rev-vdW-DF2 run on amorphous SiO2 surface with 4.1 OH groups per nm², band of the antisymmetric deformation of CH3 bonded to C (mixed with the scissor of CH2 bonded to C and N; 4 modes per cell) at the reacting site after the step O-H* + O-Hf(NEtMe)3* → (O)2Hf(NEtMe)2* + HNEtMe (earlier: Hf(NEtMe)4 binds at O-H and loses NEtMe as HNEtMe), 1.5 nm² supercell (remark: such values missed their lab check in r2SCAN+rVV10; one small patch, and a learned potential made the glass; the product may have lower forms) finished: intensity-weighted average harmonic wavenumber = 1441 cm-1
transition-state theory on rev-vdW-DF2//r²SCAN+rVV10 run on a-Si3N4 with 4.3 NH2/nm² and 4.3 NH/nm², reaction Hthd → thd* + H* (by O-H scission, opening one of the surface's Si-N bonds; Hthd = 2,2,6,6-tetramethyl-3,5-heptanedione (enol)), 2.33 nm² supercell, gas pressure 10 Pa (remark: this method missed its lab check on sticking probabilities; its edge-sharing tetrahedra may be unusually reactive; one patch of a glass that a learned potential made; the slab has a lower form; with estimated vibrations) finished: common logarithm of the forward reaction rate coefficient (per second, from the adsorbed state) at 250 °C = 7.4
binary-encounter-Bethe (BEB) theory on Hartree-Fock orbitals with an ωB97M-V threshold run on gaseous Ga(allyl), name: (allyl)gallium (remark: not checked against measurements) finished: electron-impact total ionization cross section (TICS) at 50 eV = 10.8 Å², electron-impact total ionization cross section (TICS) at 70 eV = 11.1 Å², electron-impact total ionization cross section (TICS) at 100 eV = 10.7 Å², electron-impact total ionization cross section (TICS) at 200 eV = 8.38 Å², electron-impact total ionization cross section (TICS) at 500 eV = 5.02 Å², electron-impact total ionization cross section (TICS) at 1000 eV = 3.11 Å²
r²SCAN-D4/SMD//B3LYP-D4 run on Si–N bond cleavage by F⁻ in the silicon nitride cluster model Si(NH2)(OH)2-NH2 in aqueous solution, 1 M etchant, 3 more waters treated explicitly, associative channel (remark: this method missed its lab check; in ωB97M-V/SMD it lies below a neighboring minimum, so is no barrier from that side) finished: Gibbs free energy of TS3 (H transfer) relative to the separated reactants at 25 °C = 16.3 kJ/mol
RPBE on rescaled r²SCAN geometries run on hexagonal Ru (space group P6_3/mmc), cleavage along a (0001) plane decorated with F interstitials, fluorine sheet concentration 3.95/nm², equivalent to 1 in every 4 primitive planar cells, neutral supercell, split at an interlayer distance of 2.13 Å (remark: not checked against measurements) finished: change in relaxed cleavage energy per fluorine atom (energy of segregation from the crystal to the cleaved surface, negative means embrittlement) = -5.96 eV, change in relaxed work of separation ΔW_sep/W_sep,0 relative to the pure crystal = -75.7 %, relaxed work of separation W_sep (both surfaces combined) = 1.184 J m⁻²
ωB97M-V//ωB97X-D3(BJ) run on gas-phase fragmentation of the MoH2F4⁻ anion to H⁻ and neutral MoHF4 (remark: not checked against measurements) finished: dissociation energy (T = 0 K) = 4.16 eV
HSE06 run on Na_Sn in free-standing monolayer 1T-SnS2 (remark: the same atoms are lower as another defect; such values missed their lab check) finished: transition level ε(0/-) measured from the VBM = 1.60 eV, transition level ε(0/-) measured down from the CBM = 0.92 eV, position of the 0/-1 defect transition level relative to E_vac = -5.84 eV
r²SCAN run on amorphous Ga-Zn oxide (Ga:Zn = 1:5), O atom (neighbours Zn at 1.87 Å (which has 4 O), Zn at 1.88 Å (3 O), Zn at 1.94 Å (4 O); 2.78 Å from the defect) at interstitial H (charge -1; as H on metal; nearest metals Zn at 1.6 Å, Zn at 1.8 Å, Zn at 1.9 Å, Zn at 3.3 Å and Zn at 3.4 Å) (remark: not checked against measurements; a learned potential made the glass; usually not the lowest form at this charge; without the cell's charged background, about 0.2 eV higher per unit of positive charge; with the core hole its sign may differ) finished: O 1s BE shift (initial state only) vs. mean O BE of the defect-free film = -0.50 eV, initial-state O 1s core-level binding energy shift relative to the same atom in the defect-free structure = -0.97 eV
LDA run on La-substituted wurtzite Ga0.75Sc0.25N (4.17% cation-site substitution), unstressed, one Ga34Sc12La2N48 SQS, uniform polarity inversion across the flat-layer hexagonal state (remark: the same calculation in r2SCAN+rVV10 missed its lab check; real films switch at far lower fields) finished: forward-switching intrinsic Ec, from the steepest gradient of the energy–polarization path = 23.3 MV/cm, intrinsic switching field from the maximum slope of the energy path, backward = 23.3 MV/cm
transition-state theory on HSE06-D3(BJ)//r²SCAN+rVV10 run on amorphous MoO3 surface bearing 4.1 OH groups per square nanometer, a model of the native oxide on Mo metal, reaction Hf(NMe2)4 → Hf(NMe2)3* + NMe2* (Hf(NMe2)4 = tetrakis(dimethylamido)hafnium) at a full inhibitor layer of (dimethylamino)trimethylsilane (bound by SiMe3(NMe2) + H* → SiC3H9* + C2H7N; 2.7 per nm²), 1.46 nm² supercell, gas pressure 10 Pa (remark: not checked against measurements; a surface atom is drawn up, over an unknown barrier; from a constrained structure, not a true saddle; one patch of a glass that a learned potential made; with estimated vibrations) finished: common logarithm of the forward reaction rate coefficient (per second, from the adsorbed state) at 250 °C = -0.6
ωB97X-D3(BJ) run on gas-phase oxidative addition Rh(EtCp) + Si2H6 → Rh(EtCp)(SiH3)2 (remark: a species has a lower, rearranged form) finished: 298 K reaction entropy at 1 bar = -189.9 J/(mol K), ZPE contribution to the enthalpy of reaction = 9.4 kJ/mol
LDA on r²SCAN geometries run on cubic Si (space group Fd-3m), 1/2[1-10](111) slip, shuffle set, normal strain of −3% (negative = compressive), energies as enthalpies at that constant normal stress (remark: not checked against measurements) finished: γ_usf, relaxed parallel as well as perpendicular to the slip plane = 1276 mJ/m²
HSE06 run on 1T-HfS2 (space group P-3m1), zirconium dopant on a hafnium site (ZrHf) finished: distance between Zr and its nearest neighbor S in the 0 charge state = 2.54 angstrom, Zr off-site displacement, q = 0 = 0.00 angstrom
LDA run on Be/F co-substituted rutile TiO2 (1 Ti-site Be and 2 O-site F per 8 f.u.), most stable configuration found, fully relaxed cell, monoclinic Cm, parent rutile axes with a ≤ b, monodomain, constant strain, T = 0 K (remark: the same calculation in r2SCAN+rVV10 missed its lab check; the cell is polar, so this may be a frozen ferroelectric's response; undoped rutile TiO2 comes out much too soft) finished: average total (electronic + ionic) dielectric constant = 77.3, static dielectric constant ε0 in the a direction = 79.9, static dielectric constant along b = 67.8, static permittivity parallel to the c axis = 84.3
RPBE on rescaled r²SCAN geometries run on Rh (space group Fm-3m), interstitial S, most stable site, S next to 6 Rh, S taken from H2S with release of H2 (remark: not checked against measurements) finished: heat of solution without zero-point correction = 2.06 eV, solution energy including r2SCAN zero-point energy = 2.01 eV
scalar-relativistic LDA run on As + I system (two neutral atoms in free space), lowest potential curve found, separated-atom asymptote set to zero (remark: not checked against measurements) finished: interatomic potential at 2.2 Å = -2.678 eV, interatomic potential at 2.4 Å = -3.267 eV
ωB97M-V//ωB97X-D3(BJ) run on unimolecular gas-phase decomposition of NbO(NH2) to NbO + NH2 (remark: not checked against measurements) finished: ΔE_diss(0 K) = 3.67 eV
transition-state theory on RPBE with r²SCAN+rVV10's prefactor run on one adsorbed Ir atom at a B-type step (triangular microfacet) of Ir(111) with an alternating Ir–In step edge (remark: the same calculation in r2SCAN+rVV10 missed its lab check on barriers; the adatom is metastable, as it's lower once it enters or rearranges the surface; the added element's arrangement is assumed) finished: k_terrace per path for hopping (T = 25 °C) = 1.7e+06 s⁻¹, k_terrace per path for hopping (T = 100 °C) = 2.8e+07 s⁻¹, k_terrace per path for hopping (T = 250 °C) = 7e+08 s⁻¹, k_terrace per path for hopping (T = 400 °C) = 4.2e+09 s⁻¹
r²SCAN + T-matrix and Boltzmann transport run on 4H-SiC (space group P6_3mc), lithium dopant on a silicon site (LiSi), 4H phase, silicon k position, q = -3, 1×10²⁶ defects/m³, no scattering by free electrons or holes (remark: this method missed its lab check on dopants that give free carriers) finished: mean inverse phonon lifetime at 2 THz from the defect mass difference alone = 0.039 ns⁻¹, mean inverse phonon lifetime at 3 THz from the defect mass difference alone = 0.19 ns⁻¹, mean inverse phonon lifetime at 4 THz from the defect mass difference alone = 0.58 ns⁻¹, mean inverse phonon lifetime at 6 THz from the defect mass difference alone = 2.7 ns⁻¹, mean inverse phonon lifetime at 8 THz from the defect mass difference alone = 10 ns⁻¹, mean inverse phonon lifetime at 12 THz from the defect mass difference alone = 64 ns⁻¹
LAK + Boltzmann transport with a constant relaxation time run on SrNi5P3 (space group Cmcm), r2SCAN structure, axes a < c < b (remark: the same calculation in r2SCAN missed its lab check on Hall coefficients for a constant mean free path; a component's sign depends on the scattering that is assumed) finished: normal Hall coefficient at 295 K (low field along a, negative for n-type conduction) = 4.60 ×10⁻¹⁰ m³/C, ordinary Hall coefficient R0 at 295 K in a weak field parallel to b (negative for electron-like carriers) = -0.117 ×10⁻¹⁰ m³/C, weak-field ordinary Hall constant at 295 K for a c-axis field (positive if hole-like) = 3.87 ×10⁻¹⁰ m³/C, ordinary Hall coefficient R0 in the weak-field limit at 295 K, averaged over directions (negative for electron-like carriers) = 2.78 ×10⁻¹⁰ m³/C
r²SCAN + a Boltzmann size-effect model run on C49 ZrSi2, single-crystalline, (100) top surface, I ∥ [001], specularity parameter p = 0 at all surfaces (remark: not checked against measurements; its bulk resistivity comes from a calculation that missed its lab check) finished: electrical resistivity at T = 295 K for a square cross-section interconnect line with 5 nm width = 43.5 micro-ohm cm, electrical resistivity at T = 295 K for a square cross-section interconnect line with 10 nm width = 27.9 micro-ohm cm, electrical resistivity at T = 295 K for a square cross-section interconnect line with 20 nm width = 19.9 micro-ohm cm
RPBE run on ZrSi2-type LuGe2 (remark: not checked against measurements) finished: spin-summed Fermi surface area = 23.3 Å⁻², Fermi velocity averaged over the Fermi surface = 8.49 ×10⁵ m/s, density of states at the Fermi level = 0.391 states/(eV atom)
CCSD(T)//ωB97X-D3(BJ) run on O⁻ production by DEA to gas-phase OsO3 with OsO2 as the neutral fragment (remark: not checked against measurements; some of this molecule's thresholds have a large triples correction) finished: thermochemical threshold at 0 K = 4.81 eV
PBEsol on rescaled r²SCAN geometries (VASP) run on cubic GaP (space group F-43m), C_Ga at the (111) intrinsic stacking fault, charge state +1, relative to its bulk site on the lower-energy side of the polar fault (remark: not checked against measurements; uncertain by about 0.005 eV from the potential step across the fault) finished: E_site at d = 0.4 Å from the fault center (cation-face side, hexagonal layer) = 0.011 eV, site energy at 2.8 Å from the fault center toward the anion face (hexagonal stacking) = 0.066 eV, E_seg (cubic stacking, 3.6 Å from the fault midplane toward the cation face) = -0.028 eV
B3LYP-D4/C-PCM with 12 explicit outer waters run on uncharged aqueous species [ReO3F(H2O)2], six-coordinate octahedral, total spin 0 finished: mean Re–F bond distance = 1.967 angstrom, average Re–O(oxo) bond length = 1.724 angstrom, mean bond length ⟨Re–Ow⟩ = 2.209 angstrom, H-bond count with outer waters (solute as donor) = 4, number of HOH···solute hydrogen bonds from the outer waters = 4
RPBE on rescaled rev-vdW-DF2 geometries run on As in place of one Si atom 5.4 Å below the Si-terminated C49-TiSi2(021) surface, axes a < c < b (remark: the same calculation in rev-vdW-DF2 missed its lab check on pure metals; the real surface would probably be partly covered by its own adatoms) finished: substitution energy of As for Si (As referenced to gas-phase AsH3 minus 3/2 H2, Si to solid Si) = -0.02 eV
transition-state theory on r²SCAN+rVV10 (no better than guessing on published processes) run on TiN(111) with a monolayer of O occupying the next N sites and an H:O ratio of 1:3 in that layer, versus amorphous SiO2 with 4.1 OH per nm², initial uptake of tricarbonyl(trimethylenemethane)ruthenium after the inhibitor butylphosphonic acid (100 Pa; a full layer wherever it stays), precursor pressure at the surface 10 Pa (remark: this method missed its lab check on sticking probabilities; first steps on ideal surfaces, not a film's selectivity; one patch of a glass that a learned potential made; the reference surface relaxed to a lower form; the slab has a lower form; this approach missed its lab check on selectivity; uptake on SiO2 may be too high; uptake on oxidised TiN is rough) finished: decades of uptake selectivity, oxidised TiN over SiO2, at 150 °C = 5.1, decades of uptake selectivity, oxidised TiN over SiO2, at 250 °C = 4.3
transition-state theory on rev-vdW-DF2 on r²SCAN+rVV10 geometries run on Si4O5N2 in the amorphous state, one NO molecule (remark: not checked against measurements; a learned potential made the glass; the search can miss sites where the gas takes an electron or reacts; uncertain by an order of magnitude or more; a real film may be far more permeable) finished: log10 P (P in mol m⁻¹ s⁻¹ Pa⁻¹, dilute gas, 25 °C, median of 5 cells) = -38.7, log10 P (P in mol m⁻¹ s⁻¹ Pa⁻¹, dilute gas, 200 °C, median of 5 cells) = -30.1, log10 P (P in mol m⁻¹ s⁻¹ Pa⁻¹, dilute gas, 400 °C, median of 5 cells) = -25.7, log10 P (P in mol m⁻¹ s⁻¹ Pa⁻¹, dilute gas, 900 °C, median of 5 cells) = -21.2
rev-vdW-DF2 run on PtF5 (space group P21/c) (remark: not checked against measurements; open d shells are described poorly without a U) finished: heat of formation at 298 K from solid platinum and F2 gas at 1 bar, with harmonic phonons = -1.205 eV atom⁻¹
B2GP-PLYP-D3(BJ)//ωB97X-D3(BJ) run on gaseous NbCl2, name: niobium dichloride (remark: not checked against measurements) finished: ionisation energy (vertical) = 8.30 eV, adiabatic ionization energy (AIE) = 8.03 eV, VEA = 1.24 eV
PBEsol on rescaled r²SCAN geometries run on TaAs (space group I41md), free-standing 0.59 nm thick (001) film, 4 atomic layers, unlike faces with the top one Ta-terminated, 300 K, current along the less conductive in-plane <100> axis (remark: not checked against measurements) finished: ballistic conductance per unit width at E − EF = -0.2 eV = 4.77 G₀/nm, ballistic conductance per unit width at E − EF = -0.1 eV = 3.89 G₀/nm, ballistic conductance per unit width at E − EF = +0.1 eV = 3.54 G₀/nm, ballistic conductance per unit width at E − EF = +0.2 eV = 4.22 G₀/nm
harmonic transition-state theory on rev-vdW-DF2 run on C2* → 2 C* on the Al/Rh-terminated RhAl(110) surface (remark: this method missed its lab check on barriers; only an estimate, as no saddle converged) finished: decadic logarithm of the forward rate coefficient in s⁻¹ at 200 °C = -16.3, decadic logarithm of the forward rate coefficient in s⁻¹ at 300 °C = -11.1, decadic logarithm of the forward rate coefficient in s⁻¹ at 400 °C = -7.5, base-10 logarithm of the per-site reverse rate constant in s⁻¹ at 300 °C and unit coverages = 5.4